First-principles data

[HSEsol] PdY2Ge [#11], (010) surface plane, d_slab = 12.8 Å (remark: doubtful: it includes the strain energy of another functional's geometry): surface energy = 1.43 J/m²
[DFT (LDA)] In2Cs2As2O [#12], (010) surface plane, d_slab = 10.8 Å: surface energy = 0.59 J/m²
[DFT-PBEsol] HgCs2Br [#63], (001) surface plane, d_slab = 10.3 Å: surface energy = 0.18 J/m²
[DFT-HSE06] Ga3Mg [#221], (111) surface plane, d_slab = 9.5 Å (remark: doubtful: it includes the strain energy of another functional's geometry): surface energy = 0.54 J/m²
[DFT (LDA)] RhNiF6 [#148], (10-10) surface plane, d_slab = 4.3 Å: surface energy = 1.08 J/m²
[DFT-r2SCAN] BiYO3 [#148], (10-11) surface plane, d_slab = 9.8 Å: surface energy = 0.86 J/m²
[DFT-HSE06] CoIr [#166], (0001) surface plane, d_slab = 8.3 Å (remark: doubtful: it includes the strain energy of another functional's geometry): surface energy = 1.39 J/m²
[MACE-MPA-0 (machine-learned potential)] Sn2In6Mg [#164], (11-20) surface plane, d_slab = 7.8 Å: surface energy = 0.30 J/m²
[DFT-PBEsol] YPd2Si2 [I4/mmm], (100) surface, 6.1 Å film: surface energy = 1.77 J/m²
[DFT-PBEsol] WRhPt [Imm2], (100) surface, 5.5 Å film: surface energy = 2.88 J/m²
[DFT-HSE06] Y2CN2O2 [#164], (11-20) surface plane, d_slab = 5.5 Å: surface energy = 1.06 J/m²
[SevenNet-0 (machine-learned potential)] SnMoTi [#139], (110) surface plane, d_slab = 8.9 Å: surface energy = 1.29 J/m²
[HSE12] Ga2InAs2Sb [#119], (100) surface plane, d_slab = 8.4 Å (remark: doubtful: it includes the strain energy of another functional's geometry): surface energy = 0.56 J/m²
[r2SCAN+D3(BJ)-ATM] PtYbGe [#62], (010) surface plane, d_slab = 8.7 Å: surface energy = 1.51 J/m²
[DFT-HSE06] Fe3Ge [#225], (110) surface plane, d_slab = 8.0 Å (remark: doubtful: it includes the strain energy of another functional's geometry): surface energy = 1.21 J/m²
[DFT-r2SCAN] yttrium nickel borocarbide (YNi2B2C) [#139], (100) surface plane, d_slab = 7.0 Å: surface energy = 2.36 J/m²
[DFT-PBEsol] Sc5YS6 [#12], (010) surface plane, d_slab = 11.0 Å: surface energy = 1.10 J/m²
[PET-OMAD-S+D3(BJ) (machine-learned potential)] Al2GaAsSb2 [#119], (100) surface plane, d_slab = 10.6 Å: surface energy = 0.87 J/m²
[r2SCAN+SOC] Al2InAsSb2 [#44], (100) surface plane, d_slab = 10.8 Å (remark: doubtful: it includes the strain energy of another functional's geometry): surface energy = 0.62 J/m²
[DFT-PBEsol] ordered Sb2Se0.5Te2.5 [#44], (100) surface plane, d_slab = 8.7 Å: surface energy = 0.22 J/m²
[DFT-HSE06] ordered Hg0.5Zn0.5Te [#33], (100) surface plane, d_slab = 11.5 Å: surface energy = 0.16 J/m²
[vdW-DF-cx] Ti6CoS2 [P-62m], (10-10) surface, 5.8 Å film (remark: doubtful: it includes the strain energy of another functional's geometry): surface energy = 1.96 J/m²
[r2SCAN+D3(BJ)-ATM] In4AlP3Sb2 [I-4m2], (100) surface, 8.6 Å film: surface energy = 0.71 J/m²
[MACE-MPA-0 (machine-learned potential)] In3Rh2La2 [#12], (100) surface plane, d_slab = 4.7 Å: surface energy = 0.68 J/m²